At the r²SCAN+D3(BJ) level, a two-dimensional (2D) nanosheet of Hf2S3Te (C2/m) (layer count 1) shows an ionisation energy of 5.23 eV.
According to vdW-DF2, a (100)-oriented surface of CdHg4SSe4 (I-4m2) (slab thickness = 4.3 Å) has an ionisation energy of 5.69 eV.
According to N12-SX, a (010)-oriented surface of Hg2Zn3Se3Te2 (Cm) (slab thickness = 8.5 Å) has an ionisation energy of 5.65 eV.
According to mBEEF, a (110)-oriented surface of Pb3SSeTe (P21/m) (slab thickness = 7.7 Å) has an ionisation energy of 5.00 eV.
At the MS-B86bl level, the (100) surface of RbAgO2 (C2/c) (16.3 Å film) shows an ionisation energy of 4.89 eV.
According to r²SCAN, Sb_Nb in a sheet of NbOBr2 (1 out of 8) has an ionisation energy of 5.71 eV.
According to vdW-DF2, a (100)-oriented surface of Ba2ThAg2Se5 (C2/m) (slab thickness = 12.7 Å) has an ionisation energy of 4.80 eV.
According to PBEsol, a (001)-oriented surface of BeTlBr3 (C2/m) (slab thickness = 16.3 Å) has an ionisation energy of 6.53 eV.
At the PBEsol level, a (001) film of Sr2NF (about 13 Å thick, with Cl for the outermost F) shows an ionisation energy of 3.20 eV.
According to HSE06, a (010)-oriented surface of Ti2N2O (Cmc21) (slab thickness = 12.0 Å) has an ionisation energy of 5.41 eV.
At the GAM level, a (010)-oriented surface of RbLiCd3O4 (Cm) (slab thickness = 3.7 Å) shows an ionisation energy of 3.50 eV.
At the r²SCAN level, a (100)-oriented surface of SrInN (P4/nmm) (slab thickness = 7.7 Å) shows an ionisation energy of 3.10 eV.
At the MS-PBEl level, the (0001) surface of Mg3Bi2 (R-3c) (17.2 Å film) shows an ionisation energy of 5.00 eV.
At the r²SCAN level, a (100)-oriented surface of La2OSe2 (Cmc21) (slab thickness = 6.2 Å) shows an ionisation energy of 4.51 eV.
At the r²SCAN+D3(BJ)-ATM level, a (110)-oriented surface of Sr2MgBi2 (Cmc21) (slab thickness = 14.1 Å) shows an ionisation energy of 3.04 eV.
According to PBEsol, a (11-20)-oriented surface of UBi2O6 (P-3m1) (slab thickness = 7.8 Å) has an ionisation energy of 5.39 eV.
At the r²SCAN level, a (11-20)-oriented surface of Pb5STe4 (R-3m) (slab thickness = 9.0 Å) shows an ionisation energy of 4.92 eV.
At the r²SCAN level, a (11-20)-oriented surface of AgF2H (R-3m) (slab thickness = 9.2 Å) shows an ionisation energy of 5.98 eV.
According to r²SCAN, a (100)-oriented surface of Rb5H3Cl2 (C2/m) (slab thickness = 12.5 Å) has an ionisation energy of 3.62 eV.
According to PBEsol+D3(BJ), a (001)-oriented surface of MgH2OCl2 (Pnma) (slab thickness = 11.3 Å) has an ionisation energy of 5.12 eV.
According to SCAN+rVV10, Cd substituting for Ga in a sheet of HgGaTeI (1 in 9) (remark: doubtful) has an ionisation energy of 5.44 eV.
At the r²SCAN level, the (110) surface of CaY2Se4 (Imma) (11.6 Å film) shows an ionisation energy of 5.48 eV.
At the HSE12 level, a sheet of Mo2STe3 (remark: doubtful) shows an ionisation energy of 5.74 eV.
At the HSEsol+SOC level, a sheet of TiGeTe6 (C2/m) (2 layers) shows an ionisation energy of 4.93 eV.
According to HSE06, a (100)-oriented surface of MgCd2SSe2 (Cmc21) (slab thickness = 12.6 Å) has an ionisation energy of 6.78 eV.
At the LDA level, a two-dimensional (2D) nanosheet of Hf3TiSe8 (R-3m) (layer count 1) shows an ionisation energy of 5.56 eV.
According to r²SCAN+rVV10, a (100)-oriented surface of KGeNO (Pca21) (slab thickness = 8.6 Å) has an ionisation energy of 4.94 eV.
According to LDA, a (010)-oriented surface of In4AlAs3Sb2 (Cm) (slab thickness = 6.5 Å) has an ionisation energy of 5.02 eV.
According to r²SCAN+rVV10, a sheet of Ga4Se3S (C2/m) (3 layers) (remark: doubtful) has an ionisation energy of 5.63 eV.
According to MS0, a (100)-oriented surface of MgZn2Te3 (I-4m2) (slab thickness = 10.9 Å) has an ionisation energy of 5.52 eV.
At the HSE06 level, a (100)-oriented surface of Cs3AuGe4 (Pmmn) (slab thickness = 14.2 Å) shows an ionisation energy of 2.73 eV.
According to HSE06, the (11-20) surface of MgCd3STe3 (P3m1) (8.9 Å film) has an ionisation energy of 5.96 eV.